DFT results

| Formula | Symmetry | Case | Method | Remark | Result |
|---|---|---|---|---|---|
| SiC | P63mc | Cl on C's site at the C core of the basal 90° Shockley partial, 4H polytype, Burgers vector 1/3⟨1-100⟩, line along ⟨11-20⟩, glide plane (0001), core structure: glide set, with the double-period reconstruction, one defect per 12.3 Å of line | r2SCAN | this method missed its lab check in Si | segregation energy from the bulk (charge state +3) to the dislocation core (charge state +1), Fermi level at mid-gap, sign chosen so that positive means attraction 3.05 eV; binding energy to the dislocation in charge state +2 (positive = attractive) 2.82 eV; binding energy to the dislocation in charge state +1 (positive = attractive) 3.62 eV; binding energy to the dislocation in charge state 0 (positive = attractive) 3.93 eV; binding energy to the dislocation in charge state -1 (positive = attractive) 4.30 eV |
| elemental silicon (Si) | Fd3̄m | Si interstitial at the perfect screw (0°) dislocation, Burgers vector 1/2⟨110⟩, line along ⟨110⟩, core structure: glide set, reconstructed with a double period, one defect per 15.4 Å of line | r2SCAN | this method missed its lab check; may include the metastable core's own relaxation; the clean core has a lower form | segregation energy from the bulk (charge state +2) to the dislocation core (charge state 0), Fermi level at mid-gap, sign chosen so that positive means attraction 2.50 eV; binding energy to the dislocation in charge state 0 (positive = attractive) 2.62 eV; binding energy to the dislocation in charge state -1 (positive = attractive) 2.90 eV |